Simulation summary

BaTi2O5 (Pnma) by r2SCAN+U -> energy of formation -3.38 eV/atom
MgCd3S4 (P-43m) by r2SCANh -> energy of formation -1.05 eV/atom
ordered Hf₀.₇₅Ti₀.₂₅C (R3̄m) by r2SCAN meta-GGA -> energy of formation -1.03 eV/atom
Hf4Al3 (P6/mmm) by r2SCAN meta-GGA -> energy of formation -0.45 eV/atom
calcium iridium boride (Ca₂Ir₆B) (Fm3̄m) by r2SCAN meta-GGA -> energy of formation -0.26 eV/atom
AlCuTeSe (I2₁2₁2₁) by r2SCAN+rVV10 -> energy of formation -0.54 eV/atom
KAsF₆ (R3̄) by r2SCAN meta-GGA -> energy of formation -2.65 eV/atom
cesium sodium zinc oxide (Cs₂Na₄Zn₂O₅) (P4₂/mnm) by r2SCAN+rVV10 -> energy of formation -1.48 eV/atom
zirconium aluminum carbide (Zr₂Al₃C₄) (P6₃/mmc) by r2SCAN meta-GGA -> energy of formation -0.61 eV/atom
barium zirconium oxide (Ba₃Zr₂O₇) (I4/mmm) by r2SCAN meta-GGA -> energy of formation -3.47 eV/atom
lead neodymium oxide (PbNdO) (P4/nmm) by r2SCAN+rVV10 -> energy of formation -2.30 eV/atom
InBi (Pm-3m) by r2SCAN meta-GGA -> energy of formation 0.11 eV/atom
intermetallic KPtBi₂ (R3m) by r2SCAN meta-GGA -> energy of formation -0.39 eV/atom
scandium tantalum nitride (Sc₃TaN₄) (Pm3̄m) by r2SCAN meta-GGA -> energy of formation -1.98 eV/atom
intermetallic Sc₃Rh₄Cd (R3̄m) by r2SCAN meta-GGA -> energy of formation -0.91 eV/atom
magnesium vanadium oxide (Mg₄VO₅) (R3̄m) by r2SCAN+U -> energy of formation -2.87 eV/atom
bismuth niobium oxide (BiNb₂O₆) (C2/m) by r2SCAN meta-GGA -> energy of formation -2.41 eV/atom
lanthanum manganese iron selenide (La₃MnFeSe₇) (P6₃) by r2SCAN meta-GGA -> energy of formation -1.71 eV/atom
actinium nitride (AcN) (P6₃mc) by r2SCAN+rVV10 -> energy of formation -1.33 eV/atom
rubidium technetium chloride (Rb₂TcCl₆) (Fm3̄m) by r2SCAN+rVV10 -> energy of formation -1.75 eV/atom
calcium molybdenum oxide (CaMo₂O₄) (Fd3̄m) by r2SCAN+U -> energy of formation -2.35 eV/atom
LiTiO2 (I41/amd) by r2SCAN meta-GGA -> energy of formation -2.87 eV/atom
cesium cobalt fluoride (Cs₂CoF₅) (P4/mmm) by HSE06 hybrid DFT -> energy of formation -2.65 eV/atom
ZnMgSi₂P₄ (I4̄) by r2SCAN meta-GGA -> energy of formation -0.45 eV/atom